PBEsol run on ordered Sr0.5Ca0.5F2 (space group P4/mmm) finished: temperature coefficient of the bandgap dE_g/dT around 300 K, excluding thermal expansion = -1.565 meV/K, clamped-ion dielectric permittivity within GGA-PBEsol = 2.30, static dielectric constant (PBEsol) = 8.2, PBEsol mean polar optical phonon energy = 52 meV